First-principles data

| Crystal | Symmetry | Method | Result |
|---|---|---|---|
| tetragonal intermetallic Ti3Pt2Ga | P4/mmm, #123 | r2SCAN | electrons per atom (filled shells, Ga 4p) 2.5; band centre from the Fermi level (filled shells, Ga 4p) -3.32 eV |
| CuF2 | Pbca | r2SCAN+U | electrons per atom (filled shells, Cu 3d) 9.1; band centre from the valence band top (filled shells, Cu 3d) -2.62 eV; electrons per atom (filled shells, F 2p) 5.7; band centre from the valence band top (filled shells, F 2p) -2.92 eV |
| monoclinic potassium thallium cerium selenide (K3TlCe2Se6) | C2/m, #12 | r2SCAN+rVV10 | electrons per atom (filled shells, K 3p) 6.0; band centre from the valence band top (filled shells, K 3p) -13.47 eV; electrons per atom (filled shells, Tl 6s) 1.9; band centre from the valence band top (filled shells, Tl 6s) -3.74 eV; electrons per atom (filled shells, Tl 6p) 1.1; electrons per atom (filled shells, Ce 5d) 2.1 |
| rhombohedral intermetallic Mn5Ni8Sn3 | R-3m, #166 | r2SCAN | electrons per atom (filled shells, Sn 5p) 3.4; band centre from the Fermi level (filled shells, Sn 5p) -4.36 eV |
| tetragonal intermetallic Sc3MgAg2 | P4/mmm, #123 | r2SCAN | electrons per atom (filled shells, Sc 3d) 1.9; band centre from the Fermi level (filled shells, Sc 3d) -1.40 eV; electrons per atom (filled shells, Ag 4d) 9.7; band centre from the Fermi level (filled shells, Ag 4d) -5.33 eV |
| cubic potassium cerium protactinium oxide (K4CePa3O12) | Im-3m, #229 | r2SCAN | electrons per atom (filled shells, Pa 6d) 1.7; band centre from the Fermi level (filled shells, Pa 6d) -2.64 eV; electrons per atom (filled shells, Pa 5f) 1.5; band centre from the Fermi level (filled shells, Pa 5f) -1.45 eV; electrons per atom (filled shells, O 2p) 4.7; band centre from the Fermi level (filled shells, O 2p) -1.61 eV |
| monoclinic intermetallic CoRh2 | Cm, #8 | r2SCAN | electrons per atom (filled shells, Co 3d) 7.6; band centre from the Fermi level (filled shells, Co 3d) -2.83 eV; electrons per atom (filled shells, Rh 4d) 8.2; band centre from the Fermi level (filled shells, Rh 4d) -3.09 eV |
| rhombohedral intermetallic Mg4Pd3Pt | R-3m, #166 | r2SCAN | electrons per atom (filled shells, Pd 4d) 9.7; band centre from the Fermi level (filled shells, Pd 4d) -3.24 eV; electrons per atom (filled shells, Pt 5d) 9.4; band centre from the Fermi level (filled shells, Pt 5d) -3.38 eV |
| orthorhombic intermetallic Zr2ZnIn3 | Cmmm, #65 | r2SCAN | electrons per atom (filled shells, In 5p) 2.3; band centre from the Fermi level (filled shells, In 5p) -3.12 eV |
| triclinic TlSbSeS | P-1, #2 | r2SCAN+rVV10 | electrons per atom (filled shells, Tl 6s) 1.9; band centre from the valence band top (filled shells, Tl 6s) -4.44 eV; electrons per atom (filled shells, Tl 6p) 1.0; electrons per atom (filled shells, Sb 5s) 1.8; band centre from the valence band top (filled shells, Sb 5s) -8.73 eV; electrons per atom (filled shells, Sb 5p) 2.5 |
| monoclinic ordered ZnSiAs0.5P1.5 | C2, #5 | r2SCAN | electrons per atom (filled shells, Zn 3d) 10; band centre from the valence band top (filled shells, Zn 3d) -6.85 eV; electrons per atom (filled shells, Si 3p) 2.4; electrons per atom (filled shells, As 4s) 1.6; band centre from the valence band top (filled shells, As 4s) -10.86 eV; electrons per atom (filled shells, As 4p) 4.0 |
| NaPb2NpBr8 | P2/m | r2SCAN+U | electrons per atom (filled shells, Br 4p) 5.4; band centre from the valence band top (filled shells, Br 4p) -2.32 eV |
| beta-HfNi3 | - | r2SCAN | electrons per atom (filled shells, Hf 5d) 3.2; band centre from the Fermi level (filled shells, Hf 5d) -3.36 eV; electrons per atom (filled shells, Ni 3d) 8.8; band centre from the Fermi level (filled shells, Ni 3d) -2.29 eV |
| tetragonal intermetallic Hf2Ir2Sn | P4/mbm, #127 | r2SCAN | electrons per atom (filled shells, Hf 5d) 3.0; band centre from the Fermi level (filled shells, Hf 5d) -3.16 eV; electrons per atom (filled shells, Ir 5d) 8.0; band centre from the Fermi level (filled shells, Ir 5d) -3.13 eV; electrons per atom (filled shells, Sn 5s) 1.4; band centre from the Fermi level (filled shells, Sn 5s) -7.93 eV |
| orthorhombic intermetallic Ca2FeIr2 | Immm, #71 | r2SCAN | electrons per atom (filled shells, Fe 3d) 6.6; band centre from the Fermi level (filled shells, Fe 3d) -2.95 eV; electrons per atom (filled shells, Ir 5d) 8.4; band centre from the Fermi level (filled shells, Ir 5d) -2.63 eV |
| monoclinic silver gold telluride (Ag5AuTe3) | C2/c, #15 | r2SCAN | electrons per atom (filled shells, Ag 4d) 9.9; band centre from the Fermi level (filled shells, Ag 4d) -4.80 eV; electrons per atom (filled shells, Au 5d) 9.8; band centre from the Fermi level (filled shells, Au 5d) -4.25 eV; electrons per atom (filled shells, Te 5s) 1.9; band centre from the Fermi level (filled shells, Te 5s) -12.05 eV |
| tetragonal zirconium nickel antimonide (Zr2Ni9Sb) | P4/mmm, #123 | r2SCAN | electrons per atom (filled shells, Sb 5p) 3.6; band centre from the Fermi level (filled shells, Sb 5p) -5.43 eV |
| tetragonal Tl2Ra3O5Cl2 | I4/mmm, #139 | r2SCAN | electrons per atom (filled shells, Tl 6s) 0.8; band centre from the Fermi level (filled shells, Tl 6s) -5.77 eV; electrons per atom (filled shells, Tl 6p) 0.8; band centre from the Fermi level (filled shells, Tl 6p) -3.47 eV; electrons per atom (filled shells, O 2p) 5.1; band centre from the Fermi level (filled shells, O 2p) -1.92 eV |
| Nb2InB | R-3m | r2SCAN | electrons per atom (filled shells, B 2p) 2.4; band centre from the Fermi level (filled shells, B 2p) -3.00 eV |
| V6Mo5Sn | Immm | r2SCAN | electrons per atom (filled shells, Sn 5p) 3.1; band centre from the Fermi level (filled shells, Sn 5p) -3.81 eV |
| triclinic HgGeS3 | P-1, #2 | r2SCAN+rVV10 | electrons per atom (filled shells, Hg 5d) 9.9; band centre from the valence band top (filled shells, Hg 5d) -6.33 eV; electrons per atom (filled shells, Ge 4s) 1.2; band centre from the valence band top (filled shells, Ge 4s) -9.95 eV; electrons per atom (filled shells, Ge 4p) 2.2; electrons per atom (filled shells, S 3p) 4.6 |
| tetragonal titanium palladium antimonide (Ti10PdSb5) | I422, #97 | r2SCAN | electrons per atom (filled shells, Ti 3d) 3.0; band centre from the Fermi level (filled shells, Ti 3d) -1.44 eV; electrons per atom (filled shells, Pd 4d) 9.2; band centre from the Fermi level (filled shells, Pd 4d) -3.81 eV; electrons per atom (filled shells, Sb 5s) 1.5; band centre from the Fermi level (filled shells, Sb 5s) -10.53 eV |
| Ag2AuGa2 | C2/c | r2SCAN | electrons per atom (filled shells, Ag 4d) 9.8; band centre from the Fermi level (filled shells, Ag 4d) -5.31 eV; electrons per atom (filled shells, Au 5d) 9.6; band centre from the Fermi level (filled shells, Au 5d) -5.15 eV; electrons per atom (filled shells, Ga 4s) 1.4; band centre from the Fermi level (filled shells, Ga 4s) -6.32 eV |
| BaAu4In | C2/m | r2SCAN | electrons per atom (filled shells, Ba 5p) 6.0; band centre from the Fermi level (filled shells, Ba 5p) -13.77 eV; electrons per atom (filled shells, Au 5d) 9.7; band centre from the Fermi level (filled shells, Au 5d) -4.42 eV; electrons per atom (filled shells, In 5s) 1.5; band centre from the Fermi level (filled shells, In 5s) -5.49 eV |